surface step Zr(CH3O)(CH3)* → Zr(CH3O)* + CH3* on Al-terminated ZrAl3(110) with the D0₂₃ structure by optB88-vdW//rev-vdW-DF2 (remark: this method puts whole depositions too far uphill) → reaction energy for separately adsorbed reactants and products 0.25 eV
Al2O3 on (0001) Al0.25Ga0.75N, O atom (bonded to 2 Al at 1.70 to 1.72 Å with an angle of 119°; 2.4 Å from the defect's centre; 5.2 Å into the amorphous Al2O3 from the interface at the Ga face (0001) of Al0.25Ga0.75N) at interstitial H (charge -1; 3.4 Å into the amorphous Al2O3 from the interface at the Ga face (0001) of Al0.25Ga0.75N) in a stack by PBEsol ΔSCF on HSE06 geometries (remark: atoms' shifts narrowly missed their lab check; one small model of the interface; the glass has partly ordered) → O 1s chemical shift relative to the same atom in the absence of the defect -0.32 eV, O 1s initial-state shift referenced to the same atom without the defect -0.33 eV, core-hole screening contribution to the O 1s shift with respect to the same atom in the absence of the defect 0.01 eV
the reaction Si2H6* → 2 SiH3* on Ni/Si-terminated NiSi(111) precovered with 1.9 Me-amd per nm², 1.54 nm² cell, Me-amd: N,N'-dimethylacetamidinate by harmonic transition-state theory on rev-vdW-DF2 (remark: this method missed its lab check on clean surfaces' barriers; an adsorbed state may be short-lived; the search may have missed a lower arrangement of the layer; the barrier may be far too high, as the top wasn't joined to the reactant; getting through the layer probably has a higher barrier; no saddle, as the path falls straight to the products) → log10 k_fwd (s⁻¹) at 200 °C 6.6, log10 k_fwd (s⁻¹) at 300 °C 7.2, log10 k_fwd (s⁻¹) at 400 °C 7.6
V_O near the HfO2/GaN(0001) interface, interface 1, GaN (0001) (Ga face)/amorphous HfO2, d = 3.0 Å into the HfO2, site bonded to 3 Hf atoms by hybrid DFT (HSE06) (remark: one site in one model; the defect moves or rebonds away from this site) → integrated spin density in charge state +2 0.00 μ_B, shortest Hf···Hf separation across the vacancy, charge state +2 3.24 Å
ordered GeSe0.25S0.75 (#2), phosphorus-on-selenium substitution (P_Se), ordered structure, atoms exchanged with the bulk elements by hybrid DFT (HSE06) (remark: not checked against measurements) → defect formation enthalpy with the Fermi energy at midgap 0.83 eV, stable charge state q at midgap E_F -1 e, formation energy in the 0 charge state with the Fermi level at the valence band maximum 1.46 eV, formation energy in the -1 charge state with the Fermi level at the valence band maximum 1.65 eV
α-cristobalite SiO2(101) with 4.9 single silanols per nm², band of the symmetric C-H stretch of CH3 bonded to O (3 modes per cell) at the reacting site before the step O-Hf(OMe)3* → O-HfH(OMe)2* + H2C=O (earlier: Hf(OMe)4 monomer binds at O-H and loses OMe as MeOH), 1.6 nm² cell by rev-vdW-DF2 → average interatomic distance in the bonds that stretch 1.104 Å
alpha-Al2O3, gallium-on-aluminum substitution neighboring a carbon-on-oxygen substitution (Ga_Al–C_O), charge 0, spin 1, about C1 symmetry, nucleus: C with 1 Ga at 1.90 Å and 3 Al at 1.94 to 2.13 Å, part of the defect and with the most spin by r2SCAN on HSE06 geometries → integrated spin magnetization in the atom's Voronoi volume 1.418 electrons
Si2CN4 (#41), nickel-on-silicon substitution (Ni_Si) by DD-RSH-CAM (remark: this charge state isn't settled) → nearest-neighbor Ni-N distance (charge state -1) 1.83 Å, Δr(Ni) from the lattice site, q = -1 0.11 Å, nearest-neighbor Ni-N distance (charge state -2) 1.96 Å, Δr(Ni) from the lattice site, q = -2 0.26 Å
Ga2O3 with an amorphous structure, one N2 molecule, at one cell's bottleneck, in a ring of 6 Ga and 6 O atoms, centred 1.16 Å from the nearest atom of the undisturbed glass, closest contact N to O 2.31 Å by PBE0-D3(BJ) on r2SCAN+rVV10 geometries (remark: not checked against measurements; a learned potential made the glass; bonds of the glass change; for the intact gas, which may also react with the glass; a lower path may be missing) → activation energy for permeation, from the gas phase to the top of the easiest path through the glass 4.95 eV, overall diffusion barrier along the optimal minimum-energy path (MEP) through the glass, referenced to the lowest-energy site 3.88 eV
cluster of 6 Fe atoms on Cu(111), most stable three-dimensional or standing geometry by r2SCAN+rVV10 → shortest Fe-Fe distance in the cluster 2.33 Å, d_min(Cu_surf) 2.41 Å, overall charge state of the cluster from Bader charge analysis 0.93 e, Σm_Hirshfeld over the cluster atoms (spin only) 18.7 μ_B, adhesion energy from a single-point free-cluster reference at the supported geometry (positive if bound) 9.92 eV
ordered Hf0.5Zr0.5O2 (#7), tantalum-on-hafnium substitution neighboring a strontium-on-hafnium substitution (Ta_Hf–Sr_Hf), polar orthorhombic phase, Hf and Zr in alternate (001) planes, charge 0, spin 1/2, about C1 symmetry, nucleus: Ta with 7 O at 1.85 to 2.28 Å, part of the defect, 3.74 Å from the atom with the most spin by DD-PBE0 on HSE06 geometries (remark: this charge is never the stable one) → integrated spin magnetization in the atom's Voronoi volume 0.000 electrons
transition state of the gas-phase silylation Ir(EtCp)(CO)2 + SiH4 → Ir(SiH3)(CO)2 + EtCpH, singlet path, step 2 of 2; EtCpH: 1-ethylcyclopentadiene by ωB97X-D3(BJ) → H–C separation for the bond created by the reaction 1.55 Å, H–C Mayer BO (bond made in the reaction) 0.40
Ag replacing Cu at the (211) twin in θ-phase CuAl2, solute coverage 2.71 atoms/nm² by LAK + Landauer transport (remark: the same calculation in r2SCAN missed its lab check on pure metals' clean boundaries; may include another fault beside the boundary; may not be converged) → additional specific resistance due to the solute 0.015 fΩ m², area-normalized resistance 0.962 fΩ m², electron reflection coefficient R (mean) 47.3 %, Landauer G/A 0.4914 ×10¹⁵ S/m²
wurtzite AlN (P63mc), Sc on Al's site next to a vacancy of Al, charge -2, spin 1/2, about C1 symmetry, nucleus: Sc with 5 N at 1.93 to 2.72 Å, part of the defect, 4.36 Å from the atom with the most spin by PBEsol on HSE06 geometries (remark: not checked against measurements) → e²qQ/h of ⁴⁵Sc -31.4 MHz
O-deficient orthorhombic Pca2_1 Hf0.5Zr0.5O2 with uncompensated vacancies on 3.12% of the O sites, (111) layer under equibiaxial strain of 0%, one Hf16Zr16O62 special quasi-random cell, domain-wall-free switching with interchange of spacer and polar sublayers by HSE06 on r2SCAN+rVV10 geometries → calculated band gap (at the transition state) 2.00 eV
baddeleyite (ZrO2), oxygen interstitial (O_i), net magnetization 1 μB (q = +1), 0 μB (q = 0) by DFT (r2SCAN) (remark: one charge is never the lowest (negative U); such values missed their lab check) → reorganisation energy λ for q = 0, starting at the q = +1 equilibrium geometry 1.60 eV
a-In-Ga-O (cation ratio In:Ga = 1:2), Ga atom (bonded to 4 O; 2.91 Å from the defect) at an O vacancy holding two H (charge +2; as one H on metal and a hydroxyl; the missing O was bonded to 2 In and 1 Ga; nearest metals Ga at 1.9 Å, In at 2.3 Å, In at 2.4 Å, In at 3.4 Å and Ga at 3.5 Å) by DFT (r2SCAN) (remark: such values missed their lab check; a learned potential made the glass; includes a lasting rearrangement of the glass) → ⁷¹Ga quadrupolar coupling constant C_Q 8.1 MHz, electric field gradient asymmetry parameter 0.74
a-In-Ga-O (cation ratio In:Ga = 1:1), Ga atom (bonded to 4 O at 1.82 to 1.88 Å), undefected host, quenched structure no. 7 by LAK on r2SCAN geometries (remark: such values missed their lab check; a learned potential made the glass) → ⁷¹Ga quadrupolar coupling constant C_Q 10.4 MHz
wurtzite GaN (#186), platinum interstitial defect (Pt_i), charge +3, spin 1/2, about C1 symmetry, nucleus: Ga with 4 N at 1.89 to 1.99 Å and 1 Ga at 2.73 Å, 3.94 Å from the atom with the most spin by PBEsol on HSE06 geometries (remark: this charge is never the stable one; the isotropic part lacks core polarization) → ⁶⁹Ga isotropic hyperfine coupling 27.2 MHz, Ga-69 dipolar hyperfine constant A_dip (A∥ = A_iso + 2A_dip) 7.83 MHz
HfO2 (polar orthorhombic, No. 29) doped with Mg and Ta on 3.12% and 6.25% of the cation sites respectively, unstressed, one Hf29Ta2MgO64 SQS, uniform polarization inversion, SA-type oxygen displacement across the cation planes, Pbcm structure on the path by DFT-LDA (remark: the same calculation in r2SCAN+rVV10 missed its lab check; real films switch at far lower fields) → ideal coercive field from the steepest point of the switching energy profile, forward 17.8 MV/cm, intrinsic coercive field from the maximum slope of the switching path, backward 17.9 MV/cm
bare Ru(0001), band of the skeletal bend at Mo bonded to five F and three Ru (mixed with the skeletal bend at Ru bonded to F and 9 Ru; one mode per cell) at the reacting site after the step MoF6 → MoF5* + F*, 1.0 nm² cell by r2SCAN+rVV10 (remark: such values missed their lab check in r2SCAN+rVV10; the product may have lower forms) → harmonic normal-mode frequency 317 cm-1
a-Ga-Zn-O (cation ratio Ga:Zn = 5:1), O atom (bonded to 3 Ga; 3.42 Å from the defect) at an O vacancy (charge +2; the missing O was bonded to 3 Ga; nearest metals Ga at 2.1 Å, Ga at 2.6 Å, Ga at 2.7 Å, Ga at 2.9 Å and Ga at 3.8 Å) by LAK on r2SCAN geometries (remark: such values missed their lab check; a learned potential made the glass; includes a lasting rearrangement of the glass) → ¹⁷O quadrupolar coupling constant C_Q 6.47 MHz
rock-salt MgO, scandium-on-magnesium substitution neighboring a gallium-on-magnesium substitution (Sc_Mg–Ga_Mg), most stable geometry for each charge state by DD-r2SCAN (remark: not checked against measurements) → (-/0) thermodynamic transition level above the valence band edge 7.65 eV, pressure coefficient of the (0/-1) charge transition level with respect to the valence band edge 28 meV/GPa, rate of change with pressure of E_C − E_T for the (0/-1) level 37 meV/GPa
the transition state in the aqueous cleavage of the Ti-O bond of Ti(OH)3-OTi(OH)3 (a cluster model of TiO2) by acid hydrolysis with H3O⁺, 2 further explicit waters, etchant at 1 mol/L, hydrolysis; at this point: Ti-O breaks by B3LYP-D4/C-PCM → Ti–O distance to the leaving group 3.054 Å, magnitude of the unstable-mode frequency 68 cm-1